Simulation summary

Compound	System	Theory	Remark	Result
low quartz (SiO2)	C-Cu pair (C_O–Cu_i), net spin 1 μB at charge +2 and 2 μB at charge +1	r²SCAN	may be a broken-symmetry spin state; the spin is unsure; one vibration describes it poorly; such barriers missed their lab check, and real ones can be far lower	classical capture barrier from the configuration-coordinate curves (hole capture at charge +1) 0.13 eV; Marcus capture barrier (hole capture at charge +1) 0.12 eV
In-Ga-Zn oxide (amorphous, 2:3:1 metal atomic ratio)	O atom (bonded to 1 In and 2 Ga; 3.68 Å from the defect) at an O vacancy (charge +2; the missing O was bonded to 2 In, 1 Ga and 1 Zn; nearest metals In at 2.3 Å, Zn at 2.3 Å, In at 2.9 Å, Ga at 2.9 Å and Ga at 3.4 Å)	HSE06 on r2SCAN geometries	such values missed their lab check; a learned potential made the glass	quadrupole coupling C_Q of ¹⁷O 4.42 MHz
RuAl/Hf0.5Zr0.5O2/RuAl capacitor (polar Pca2_1 (001) film, (110) electrodes, short-circuited)	8 cation planes thick, ordered alloy, CsCl-type RuAl strained to fit the film, abrupt single-domain model, polarization counted from cubic fluorite, with 1/2 N added for each outermost cation at its top interface, polarized toward the top interface	r2SCAN+rVV10	not checked against measurements	out-of-plane polarization in the film's middle as a share of the bulk's 96 %
clean Ru(0001) surface	band of the skeletal bend at C bonded to O, two Ru and W (the 2nd highest in wavenumber of 3 such; one mode per cell) at the reacting site before the step W(CO)5* → W(CO)4* + CO* (earlier: W(CO)6 dissociates at its bond to CO), 1.0 nm² cell	r2SCAN+rVV10	such values missed their lab check in r2SCAN+rVV10	harmonic wavenumber 395 cm-1
cubic Y2O3	Al-O pair (Al_Y–O_i), charge +1, spin 1/2, on the Y site with 6 O at a mean 2.28 Å, about C1 symmetry, nucleus: O with 1 O at 1.44 Å and 3 Y at 2.24 to 2.37 Å, 3.42 Å from the atom with the most spin	HSE06	this charge is never the stable one	principal ¹⁷O hyperfine value (smallest in size) 3.34 MHz; principal ¹⁷O hyperfine value (middle in size) 5.97 MHz; principal ¹⁷O hyperfine value (largest in size) -16.7 MHz; core-polarization part of the isotropic ¹⁷O hyperfine coupling 4.47 MHz
decomposition of adsorbed WO2 to adsorbed WO and adsorbed O on silicon-terminated tetragonal WSi2(112) with 16.9 extra silicon atoms preadsorbed per square nanometer	1.24 nm² cell	harmonic transition-state theory on RPBE//rev-vdW-DF2	the surface itself rearranges; an adsorbed state may be short-lived; the layer has a lower arrangement that the search missed	log10 of the forward rate constant in s⁻¹ (200 °C) 12.8; log10 of the forward rate constant in s⁻¹ (300 °C) 12.8; log10 of the forward rate constant in s⁻¹ (400 °C) 12.8
(110)-oriented tungsten with 28.3 × 10¹⁴ hydrogen atoms/cm² added to its bare surface	recoil ejection of WH from the surface, kick along the outward normal to the group WH as a whole, which has 10 W-W and 4 W-H bonds to the surface and whose W lies 1.73 Å below the highest atom, 0.85 nm² cell at 0 K	r2SCAN molecular dynamics	this method missed its lab check on differences between elements' cohesive energies; it probably has to squeeze past another atom	threshold recoil energy (at which the W leaves as WH4) 11.0 eV
the reaction MoCp2Cl2* → MoCp2Cl* + Cl* on Mo(110) precovered with 3.4 C2H5 per nm²	1.75 nm² cell	r2SCAN+rVV10//rev-vdW-DF2	the same calculation in rev-vdW-DF2 missed its lab check on clean surfaces' barriers; an adsorbed state may be short-lived; it may split as it lands	activation barrier from the adsorbed reactant 0.33 eV